HfPt9Sn2 in P4/mmm, neutral Hf-on-Pt antisite (site 2 of 4), 24-atom cell, from the pure elements
functional: SevenNet-0 (machine-learned potential)
energy of formation: -1.69 eV

TaRb3Se2Po2 in Fmm2, orthorhombic, (110)-oriented surface, 17.0-Å-thick slab
functional: DFT-PBEsol
surface formation energy: 0.16 J/m2